Within transition-state theory on r2SCAN+rVV10, HfCl4 adsorbed on a full inhibitor layer of ethanol (bound by EtOH + OH* → C2H5O* + H2O; 3.4 per nm²), less one molecule per cell, on amorphous MoO3, OH coverage 4.1 nm⁻² (native MoOx model) (1.46 nm² cell, gas at 10 Pa) (remark: not checked against measurements; one patch of a glass that a learned potential made; with estimated vibrations) is found to have a log10 of the equilibrium fractional coverage by the intact molecule at 250 °C, ignoring reactions of 0.0. Within transition-state theory on HSE06-D3(BJ)//r2SCAN+rVV10, MoCl5 adsorbed on a full inhibitor layer of trimethoxy(propyl)silane (bound by Si(nPr)(OMe)3 + H* → SiC5H13O2* + CH4O; 2.0 per nm²) on model native oxide of W: a-WO3, 4.1 OH nm⁻² (1.46 nm² cell, gas at 10 Pa) (remark: not checked against measurements; one patch of a glass that a learned potential made; with estimated vibrations) is found to have a log10 of the equilibrium fractional coverage by the intact molecule at 400 °C, ignoring reactions of -8.5. Within transition-state theory on r2SCAN+rVV10, H2 adsorbed on amorphous Al2O3 with adsorbed O-Co(CO)2* (OH density 7.2 per nm²) from the reaction of CpCo(CO)2 with O-H* that releases cyclopentadiene (1.11 nm² cell, gas at 10 Pa) (remark: not checked against measurements; one patch of a glass that a learned potential made; the slab has a lower form) is found to have a log10 of the equilibrium fractional coverage by the intact molecule at 250 °C, ignoring reactions of -8.0. Within transition-state theory on optB88-vdW//r2SCAN+rVV10, tricarbonyl(trimethylenemethane)ruthenium adsorbed on a full inhibitor layer of (dimethylamino)trimethylsilane (bound by SiMe3(NMe2) + H* → SiC3H9* + C2H7N; 2.5 per nm²), less one molecule per cell, on α-cristobalite SiO2(101) slab terminated by single silanols at a coverage of 4.9 nm⁻² (1.63 nm² cell, gas at 10 Pa) (remark: not checked against measurements; with estimated vibrations) is found to have a log10 of the equilibrium fractional coverage by the intact molecule at 250 °C, ignoring reactions of -5.3. Within transition-state theory on r2SCAN+rVV10, bis(cyclopentadienyl)cobalt adsorbed on a full inhibitor layer of acetic acid (bound by AcOH → C2H3O2* + ½ H2; 7.6 per nm²) on bare Ru(0001) surface (1.57 nm² cell, gas at 10 Pa) (remark: not checked against measurements; with estimated vibrations) is found to have a log10 of the equilibrium fractional coverage by the intact molecule at 250 °C, ignoring reactions of -9.8. Within transition-state theory on r2SCAN+rVV10, bis(acetylacetonato)dioxomolybdenum adsorbed on a full inhibitor layer of acetic acid (bound by AcOH → C2H3O2* + ½ H2; 7.4 per nm²) on bare W(110) surface (1.48 nm² cell, gas at 10 Pa) (remark: not checked against measurements; with estimated vibrations) is found to have a log10 of the equilibrium fractional coverage by the intact molecule at 250 °C, ignoring reactions of -7.7. H2 adsorbed on O-MoOCl3*-bearing hydroxylated monoclinic ZrO2(-111) (4.5 bridging OH per nm²), from O-H* + MoOCl4 → O-MoOCl3* + HCl (1.33 nm² cell, gas at 10 Pa) was studied in transition-state theory on rev-vdW-DF2//r2SCAN+rVV10 (remark: not checked against measurements), where its log10 of the equilibrium fractional coverage by the intact molecule at 250 °C, ignoring reactions equals -8.3. Within transition-state theory on rev-vdW-DF2//r2SCAN+rVV10, (cyclopentadienyl)trimethoxohafnium adsorbed on a full inhibitor layer of acetylacetone (enol) (bound by Hacac → C5H7O2* + ½ H2; 2.7 per nm²), less one molecule per cell, on bare Cu(111) surface (1.48 nm² cell, gas at 10 Pa) (remark: not checked against measurements; the inhibitors move aside, over an unknown barrier; with estimated vibrations) is found to have a log10 of the equilibrium fractional coverage by the intact molecule at 250 °C, ignoring reactions of -12.8. Within transition-state theory on rev-vdW-DF2//r2SCAN+rVV10, HfCl4 adsorbed on a full inhibitor layer of 3-hexyne (bound by hexyne + H* → C6H11*; 2.8 per nm²) on native oxide of Co metal (wurtzite CoO(0001) model, 5.7 bridging OH groups per nm²) (1.40 nm² cell, gas at 10 Pa) (remark: not checked against measurements; this method nearly closes the oxide's gap; with estimated vibrations) is found to have a log10 of the equilibrium fractional coverage by the intact molecule at 250 °C, ignoring reactions of -10.5. Si2H6 adsorbed on amorphous HfO2 with 6.7 OH per nm² (1.19 nm² cell, gas at 10 Pa) was studied in transition-state theory on r2SCAN+rVV10 (remark: not checked against measurements; one patch of a glass that a learned potential made), where its log10 of the equilibrium fractional coverage by the intact molecule at 250 °C, ignoring reactions equals -6.0. Within transition-state theory on optB88-vdW//r2SCAN+rVV10, tetrakis(ethylmethylamido)hafnium adsorbed on amorphous InGaZnO4 surface with an OH density of 6.9 nm⁻² (2.33 nm² cell, gas at 10 Pa) (remark: not checked against measurements; includes a rearrangement of the surface; one patch of a glass that a learned potential made; the adsorbed molecule has a nearly broken bond; the slab has a lower form) is found to have a log10 of the equilibrium fractional coverage by the intact molecule at 250 °C, ignoring reactions of 0.0. Within transition-state theory on r2SCAN+rVV10, (dimethylamino)trimethylsilane adsorbed on bare cubic TaN(100), distorted (1.54 nm² cell, gas at 10 Pa) (remark: not checked against measurements; a structure isn't fully relaxed; the ideal slab's distortion is peculiar to this cell) is found to have a log10 of the equilibrium fractional coverage by the intact molecule at 250 °C, ignoring reactions of -2.7. Tricarbonyl(trimethylenemethane)ruthenium adsorbed on a full inhibitor layer of 2,2,6,6-tetramethyl-3,5-heptanedione (enol) (bound by Hthd → C11H19O2* + ½ H2; 1.7 per nm²) on clean TiN (100) facet (1.78 nm² cell, gas at 10 Pa) was studied in transition-state theory on r2SCAN+rVV10 (remark: not checked against measurements; with estimated vibrations), where its log10 of the equilibrium fractional coverage by the intact molecule at 250 °C, ignoring reactions equals -9.6. MoCl5 adsorbed on a full inhibitor layer of butanal (bound by butanal → C4H7O* + ½ H2; 6.1 per nm²), less one molecule per cell, on bare Co(0001) surface (1.47 nm² cell, gas at 10 Pa) was studied in transition-state theory on rev-vdW-DF2//r2SCAN+rVV10 (remark: not checked against measurements; it binds more strongly between the inhibitors; the adsorbed precursor is ionized, so this holds only at about one per cell; the inhibitors move aside, over an unknown barrier; the reference layer relaxed to a lower form; with estimated vibrations), where its log10 of the equilibrium fractional coverage by the intact molecule at 400 °C, ignoring reactions equals -5.8. (tert-butylimido)tris(dimethylamido)tantalum adsorbed on a full inhibitor layer of butanethiol (bound by BuSH → C4H9S* + ½ H2; 5.9 per nm²) on bare Mo(110) surface (1.54 nm² cell, gas at 10 Pa) was studied in transition-state theory on optB88-vdW//r2SCAN+rVV10 (remark: not checked against measurements; with estimated vibrations), where its log10 of the equilibrium fractional coverage by the intact molecule at 250 °C, ignoring reactions equals -8.6. Within transition-state theory on ωB97M-V//r2SCAN+rVV10, H2 adsorbed on a-TiO2 with 4.1 OH nm⁻², bearing O-Ru(C5H5)(CO)2* from O-H* + CpRu(CO)2Et → O-Ru(C5H5)(CO)2* + C2H6 (1.46 nm² cell, gas at 10 Pa) (remark: not checked against measurements; one patch of a glass that a learned potential made) is found to have a log10 of the equilibrium fractional coverage by the intact molecule at 250 °C, ignoring reactions of -7.8. Tetrakis(dimethylamido)zirconium adsorbed on amorphous-like RuO2 layer on Ru(0001) with 3.8 surface OH per nm² (modelling Ru's native oxide) (1.57 nm² cell, gas at 10 Pa) was studied in transition-state theory on optB88-vdW//r2SCAN+rVV10 (remark: not checked against measurements; includes a change of the surface's moments; includes a rearrangement of the surface; its electronic state is in doubt; one patch of a glass that a learned potential made), where its log10 of the equilibrium fractional coverage by the intact molecule at 250 °C, ignoring reactions equals 0.0. H2 adsorbed on Si(100)-(2×1), with one H on each dimer atom, carrying the product of Si-H* + Ru(tmm)(CO)3 → Si-Ru(CO)3(tmm·H)* (1.18 nm² cell, gas at 10 Pa) was studied in transition-state theory on rev-vdW-DF2//r2SCAN+rVV10 (remark: not checked against measurements; the precursor's own reaction is doubtful), where its log10 of the equilibrium fractional coverage by the intact molecule at 250 °C, ignoring reactions equals -7.1. Within transition-state theory on rev-vdW-DF2//r2SCAN+rVV10, (2,4-dimethylpentadienyl)(ethylcyclopentadienyl)ruthenium adsorbed on pristine C54-TiSi2(001) (1.57 nm² cell, gas at 10 Pa) (remark: not checked against measurements; its electronic state is in doubt; the adsorbed molecule has a nearly broken bond; the slab has a lower form) is found to have a log10 of the equilibrium fractional coverage by the intact molecule at 250 °C, ignoring reactions of 0.0. H2 adsorbed on Cu2O(100) with 5.6 bridging OH per nm² (a model of copper's native oxide), carrying the product of O-H* + Mo(NtBu)2(NMe2)2 → O-Mo(NtBu)2(NMe2)* + HNMe2 (1.43 nm² cell, gas at 10 Pa) was studied in transition-state theory on rev-vdW-DF2//r2SCAN+rVV10 (remark: not checked against measurements), where its log10 of the equilibrium fractional coverage by the intact molecule at 250 °C, ignoring reactions equals -8.0. Within transition-state theory on optB88-vdW//r2SCAN+rVV10, bis(ethylcyclopentadienyl)ruthenium adsorbed on a full inhibitor layer of butanethiol (bound by BuSH → C4H9S* + H*; 4.4 per nm²) on bare NiSi(010) surface, indexed in Pnma with b as the shortest axis (1.13 nm² cell, gas at 10 Pa) (remark: not checked against measurements; the slab has a lower form; with estimated vibrations) is found to have a log10 of the equilibrium fractional coverage by the intact molecule at 250 °C, ignoring reactions of -5.0. H2 adsorbed on amorphous Ta2O5 with 4.7 OH per nm², carrying the product of O-H* + Mo(C6H6)2 → O-Mo(C6H6)(C6H6·H)* (1.27 nm² cell, gas at 10 Pa) was studied in transition-state theory on r2SCAN+rVV10 (remark: not checked against measurements; one patch of a glass that a learned potential made; the slab has a lower form), where its log10 of the equilibrium fractional coverage by the intact molecule at 250 °C, ignoring reactions equals -7.5. Tricarbonyl(trimethylenemethane)ruthenium adsorbed on clean tetragonal W2N(001) with a β-Mo2N-type structure (1.46 nm² cell, gas at 10 Pa) was studied in transition-state theory on rev-vdW-DF2//r2SCAN+rVV10 (remark: not checked against measurements; its electronic state is in doubt; the adsorbed molecule has a nearly broken bond; the slab has a lower form), where its log10 of the equilibrium fractional coverage by the intact molecule at 250 °C, ignoring reactions equals 0.0. Tetrakis(dimethylamido)hafnium adsorbed on bare TiC(100) (1.21 nm² cell, gas at 10 Pa) was studied in transition-state theory on rev-vdW-DF2//r2SCAN+rVV10 (remark: not checked against measurements), where its log10 of the equilibrium fractional coverage by the intact molecule at 250 °C, ignoring reactions equals 0.0. MoCl5 adsorbed on a full inhibitor layer of butanethiol (bound by BuSH → C4H9S* + ½ H2; 7.0 per nm²), less one molecule per cell, on bare Rh(111) surface (0.99 nm² cell, gas at 10 Pa) was studied in transition-state theory on optB88-vdW//r2SCAN+rVV10 (remark: not checked against measurements; each molecule is taken to wait as the bound ion; its electronic state is in doubt; r2SCAN+rVV10's magnetism here may be an artefact; the adsorbed precursor is ionized, so this holds only at about one per cell; the reference layer relaxed to a lower form; with estimated vibrations), where its log10 of the equilibrium fractional coverage by the intact molecule at 400 °C, ignoring reactions equals -3.2.